{"formula": "p(2×2)-O/Ir(111) (0.25 ML, fcc hollow)", "case": "Xe atom (bonded to Ir of the surface) of reacted XeF2 (split into Xe (on Ir) and 2 × F (on Ir)), adsorbed at an areal density of 0.98/nm²", "xc": "PBEsol ΔSCF on r2SCAN+rVV10 geometries", "remark": "not checked against measurements; other products may be lower", "ΔE_B(Xe 3d5/2) relative to Xe bound to 2 F in XeF2(g), with the adsorbate-free work function φ added to the Fermi-referenced E_B [eV]": -4.45}
{"formula": "fluorine-passivated Si(100)-2×1 surface with a single F on every dimer atom", "case": "Xe atom (no bond to the surface) of reacted XeF2 (split into Xe (with no bond to the surface) and 2 × F (on Si)), adsorbed at an areal density of 0.85/nm²", "xc": "PBEsol ΔSCF on r2SCAN+rVV10 geometries", "remark": "not checked against measurements; other products may be lower", "shift in Xe 3d5/2 core ionisation energy relative to xenon attached to 2 F in XeF2 gas [eV]": -3.95}
{"formula": "(-111)-oriented monoclinic ZrO2 after surface hydroxylation (4.5 × 10¹⁴ OH/cm² in bridging sites)", "case": "Xe atom (no bond to the surface) of reacted XeF2 (split into Xe (with no bond to the surface) and 2 × F (on Zr)), adsorbed at an areal density of 0.75/nm²", "xc": "HSE06 ΔSCF on r2SCAN+rVV10 geometries", "remark": "not checked against measurements; other products may be lower", "shift in Xe 3d5/2 core ionisation energy relative to xenon attached to 2 F in XeF2 gas [eV]": -4.76}
{"formula": "hydroxylated monoclinic HfO2(-111), with 2.3 terminal OH and 2.3 bridging OH per nm²", "case": "Xe atom (bonded to Hf of the surface) of reacted XeF2 (split into Xe (on Hf) and 2 × F (on Hf)), coverage 0.76 per nm²", "xc": "r2SCAN ΔSCF on r2SCAN+rVV10 geometries", "remark": "not checked against measurements; other products may be lower", "shift in Xe 3d5/2 core ionisation energy relative to xenon attached to 2 F in XeF2 gas [eV]": -3.93, "ΔBE_initial(Xe 3d5/2) vs. Xe bonded to 2 F in XeF2(g) [eV]": -2.82, "final-state effect on the Xe 3d5/2 core-electron binding energy shift from Xe bonded to 2 F in gaseous XeF2 [eV]": -1.11}